When Ti at the Σ3(112)[1-10] symmetric tilt GB in fcc Ir (replacing Ir, 5.52 solute atoms per nm²) is calculated with LAK + Landauer transport (remark: the same calculation in r2SCAN missed its lab check on pure metals' clean boundaries; the solute hardly binds there; the solute's site lies off the boundary plane; may not be converged), the specific resistance added to the clean boundary's is 0.397 fΩ m², the specific resistance is 1.00 fΩ m², the mean electron reflection probability is 66.3 % and the Landauer conductance per area is 0.6628 ×10¹⁵ S/m².

We ran PBEsol + Landauer transport on the W-decorated Σ9 [1-10] (221) symmetrical tilt GB in CsCl-type NiAl (W on Ni sites) (areal solute density 1.35 atoms/nm²) (remark: the same calculation in r2SCAN missed its lab check on pure metals' clean boundaries; a lower structure may exist; may not be converged) and found that its specific resistance added to the clean boundary's is 0.13 fΩ m², its specific resistance is 1.19 fΩ m², its mean electron reflection probability is 55.9 % and its Landauer conductance per area is 0.4697 ×10¹⁵ S/m².

We ran PBEsol + Landauer transport on Ni at the symmetric Σ9 (114)[1-10] tilt GB in Cu (fcc) (replacing Cu, 3.69 solute atoms per nm²) (remark: the same calculation in r2SCAN missed its lab check on pure metals' clean boundaries; a lower structure may exist; the solute hardly binds there; the solute's site lies off the boundary plane; may not be converged) and found that its specific resistance added to the clean boundary's is 0.041 fΩ m², its specific resistance is 0.159 fΩ m², its mean electron reflection probability is 15.3 % and its Landauer conductance per area is 0.9624 ×10¹⁵ S/m².

We ran LAK + Landauer transport on Mg at the Σ3 (111)[1-10] symmetric tilt grain boundary (coherent twin) in fcc Al (substituting for Al, 7.24 solute atoms per nm²) (remark: the same calculation in r2SCAN missed its lab check on pure metals' clean boundaries; the solute hardly binds there; the solute's site lies off the boundary plane; may not be converged) and found that its specific resistance added to the clean boundary's is 0.071 fΩ m², its specific resistance is 0.206 fΩ m², its mean electron reflection probability is 22.0 % and its Landauer conductance per area is 1.069 ×10¹⁵ S/m².

We ran PBEsol+SOC + Landauer transport on C at the Σ3 (112)[1-10] symmetric tilt grain boundary (coherent twin) in bcc W (interstitial dopant, areal concentration 1.36×10¹⁸ m⁻²) (remark: the same calculation in r2SCAN missed its lab check on pure metals' clean boundaries; may not be converged) and found that its specific resistance added to the clean boundary's is -0.020 fΩ m², its specific resistance is 1.17 fΩ m², its mean electron reflection probability is 47.9 % and its Landauer conductance per area is 0.4077 ×10¹⁵ S/m².

We ran r2SCAN + Landauer transport on tin substituting for Al at the (211) twin boundary in θ-CuAl2 (areal solute density 1.36 atoms/nm²) (remark: this method missed its lab check on pure metals' clean boundaries; may include another fault beside the boundary; may not be converged) and found that its specific resistance added to the clean boundary's is 0.004 fΩ m², its specific resistance is 0.918 fΩ m², its mean electron reflection probability is 46.6 % and its Landauer conductance per area is 0.5077 ×10¹⁵ S/m².

When the MnP-type NiSi (101) twin boundary with Cu in place of Ni (areal solute density 1.98 atoms/nm²) is calculated with PBEsol + Landauer transport (remark: the same calculation in r2SCAN missed its lab check on pure metals' clean boundaries; a lower structure may exist; may not be converged), the specific resistance added to the clean boundary's is -0.51 fΩ m², the specific resistance is 1.10 fΩ m², the mean electron reflection probability is 40.9 % and the Landauer conductance per area is 0.3735 ×10¹⁵ S/m².

When interstitial hydrogen in the asymmetric Σ75 52.2° grain boundary (3 -4 0)/(2 -11 10) of body-centred cubic molybdenum (210 sites prescreened with a machine-learned potential, this one at rank 148 from the most stable, 0.67 solute atoms per square nanometre) is calculated with PBEsol + Landauer transport (remark: the same calculation in r2SCAN missed its lab check on pure metals' clean boundaries), the specific resistance added to the clean boundary's is 0 fΩ m², the specific resistance is 0.907 fΩ m², the mean electron reflection probability (incident from the (3 -4 0) grain) is 52.8 %, the mean electron reflection probability (incident from the (2 -11 10) grain) is 52.1 % and the Landauer conductance per area is 0.5783 ×10¹⁵ S/m².

When Ti substituted on the Sc site at the Al3Sc (L1₂) Σ11 (113)[1-10] symmetric tilt boundary (areal solute density 0.9 atoms/nm²) is calculated with LAK + Landauer transport (remark: the same calculation in r2SCAN missed its lab check on pure metals' clean boundaries; may not be converged), the specific resistance added to the clean boundary's is -0.030 fΩ m², the specific resistance is 1.75 fΩ m², the mean electron reflection probability is 49.9 % and the Landauer conductance per area is 0.2859 ×10¹⁵ S/m².

We ran r2SCAN + Landauer transport on Ag at the Σ11 (113)[1-10] symmetric tilt grain boundary in fcc Rh (substituting for Rh, 8.35 solute atoms per nm²) (remark: this method missed its lab check on pure metals' clean boundaries; may not be converged) and found that its specific resistance added to the clean boundary's is 0.354 fΩ m², its specific resistance is 0.548 fΩ m², its mean electron reflection probability is 56.4 % and its Landauer conductance per area is 1.029 ×10¹⁵ S/m².